First-principles data

According to r²SCAN+rVV10, hexagonal Lu₂PSe [P6₃/mmc, No. 194] has a magnetization M of 0.00 μB per atom.
According to r²SCAN+rVV10, monoclinic TiSeI [P2₁/c, No. 14] (no spin) has a mass density of 5.30 g/cm³, a cohesive energy of the solid of 4.09 eV atom⁻¹ and a DOS at the Fermi level of 0.993 per eV per atom.
According to r²SCAN+rVV10, a (112̄0) slab of trigonal Po₂Te₃ [P3₁21, No. 152] has an E_surf of 0.32 J m⁻².
According to r2SCAN, the (010) surface of Ca3IrN3 [Cmcm] has an E_surf of 0.54 J m⁻².